Simulation summary

Formula & Case & Functional & Remark & Voronoi volume of the Mn solute [Å^3] \\
\hline
interfacial Mn replacing Al in the CSL-matched Al$_{3}$Sc/3C-SiC (111)/(111) interface with Si-terminated 3C-SiC & lowest-energy site, one solute atom per 1.16 nm², 4:13 surface unit cell match, twist angle 13.9°, SiC strain 4.1% and 4.1% & DFT (r2SCAN) & an idealized interface, with no sites tried inside the SiC & 17.3 \\